{"compound": "zinc-blende Ge0.5Si0.5", "system": "Si-site W, modeled as ordered, net defect charge -1 e, total spin 1/2", "method": "r²SCAN", "interatomic separation r(W-Ge) for the 4 Ge atoms closest to W [Å]": 2.45}